Computed values

DFT (r2SCAN) predicts that an O atom (bonded to 1 In, 1 Ga and 2 Zn; 3.20 Å from the defect) at an O vacancy (charge 0; the missing O was bonded to 1 In, 1 Ga and 2 Zn; nearest metals Zn at 2.1 Å, Ga at 2.2 Å, In at 2.3 Å, Zn at 2.4 Å and Zn at 3.0 Å) in low-density a-InGaZnO4 (ρ = 4.75 g/cm³) (remark: such values missed their lab check; a learned potential made the glass) has a ¹⁷O QCC (C_Q) of 3.64 MHz and an asymmetry parameter η of the electric field gradient tensor of 0.14.